DFT results

With B3LYP-D4/C-PCM, we obtain for HF-mediated Si–N bond breaking with H3O⁺ participation in the Si(OH)F2-NHSiH3 cluster model of SiN_x in aqueous media (3 further explicit waters, etchant at 1 mol/L, its parts already together, associative path) (remark: this method missed its lab check; ωB97M-V's Si-N barriers are far below those from measured etch rates) a Gibbs free energy at 25 °C of the upper point relative to the lower point (points taken from the ωB97M-V barrier) of 51.3 kJ/mol.